DFT-PBE gives Ti3VC2N2 in R-3m (under uniaxial strain of +1.6% in the [0001] direction) a mean transverse strain of -0.366 %.
MACE-MPA-0 (machine-learned potential) predicts that the Fe-Co-Ni compound Fe3Co2Ni in Cmmm (under uniaxial strain of -0.5% in the [010] direction) (remark: doubtful: it relaxed to a cell whose proportions differ from the given one's by over 8%) has a volume of 12 Å³ per atom.
DFT-PBE predicts that the Mn-Rh-Ni-Sn compound MnRhNiSn in F-43m (at 15 GPa) has a net magnetic moment of 1.0 μB per atom. In experiments on MnRhNiSn (L2_1 Heusler, Fm-3m) at ambient pressure, the saturation moment per atom is 1.01 μB.
DFT-PBEsol predicts that the Cu-Co-Al compound CuCoAl in Pmmm (at the lattice parameters of CuRhAl) has a longitudinal speed of sound in a polycrystal of 4.952 km/s, a transverse speed of sound in a polycrystal of 2.934 km/s and an elastic Debye temperature of 386.3 K.